{"compound": "hydroxylated (101) surface of α-cristobalite SiO2, 4.9 OH nm⁻², all single silanols", "system": "reaction O-VCl3* + H2O + H2O → O-VCl2(OH)* + HCl + H2O (co-reactant's ligand exchange; following O-H* + VCl4 → O-VCl3* + HCl; the grafted V is bonded to one O and one OH of the surface), in-plane supercell area 1.63 nm²", "method": "r²SCAN+rVV10", "remark": "not checked against measurements", "co-adsorption energy of the two molecules in the initial state, with negative values meaning binding [eV]": -1.62, "overall reaction energy, from separated reactants to separated products [eV]": 0.04, "E(adsorbed products) − E(separated reactants), before desorption [eV]": -0.76, "E(both gaseous products desorbed) − E(both adsorbed) [eV]": 0.80}
{"compound": "NH2/NH-terminated β-Si3N4(0001) (6.0 NH2/nm², 6.0 NH/nm²)", "system": "etch step (*N)2(*NH)TiF + HF(g) + H2O(g) → (*N)2TiF2···*NH2 + H2O(g) (HF adding across the Ti-N back bond (to *NH), with H2O as the proton's relay; Ti in place of the reacting Si atom), A_cell = 1.50 nm²", "method": "r²SCAN+rVV10", "remark": "not checked against measurements", "energy change on co-adsorbing the two unreacted molecules (negative means bound) [eV]": -1.53}